Q: What does PBEsol give for La3Al [Pm-3m]?
A: The formation energy is -0.19 eV/atom.

Q: What does PBEsol give for BaAl2HfO6 [I-42m]?
A: The formation energy is -3.02 eV/atom.

Q: What does PBEsol+D3(BJ) give for CdZnAsI [R3m]?
A: The formation energy is -0.21 eV/atom.

Q: What does SevenNet-0+D3(BJ) (machine-learned potential) give for Li2PbGeTe4 [I-4]?
A: The formation energy is -0.43 eV/atom.

Q: What does LAK give for Sc3NiC4 [Immm] (remark: doubtful: it includes the strain energy of another functional's geometry)?
A: The formation energy is -0.48 eV/atom.

Task: estimate the PET-OMAD-S (machine-learned potential) result for rock-salt InN.
Answer: formation energy 0.15 eV/atom
In experiments on InN (P63mc), the formation enthalpy is -4.8 kcal/mol (298 K).

Q: What does PBEsol give for TiMoRu3Ni3 [P4mm]?
A: The formation energy is -0.19 eV/atom.

Task: estimate the MACE-MPA-0 (machine-learned potential) result for Hf5VC4 [P-3m1].
Answer: formation energy -0.62 eV/atom